DFT results

α-quartz SiO2(0001) with 9.7 F per nm², etch step (*O)2SiF2 + CHF3(g) → (*O)SiF3 + *OCHF2 (CHF3 breaking the Si-O back bond), 1.44 nm² cell / r2SCAN+rVV10 (remark: charges from the smooth valence density) / transition-state Bader charge q of the reacting oxygen atom: -1.52 e / transition-state Bader charge q of the reacting silicon atom: 3.29 e / transition-state Bader charge q of the reacting carbon atom: 1.67 e / transition-state Bader charge q of the reacting fluorine atom: -0.84 e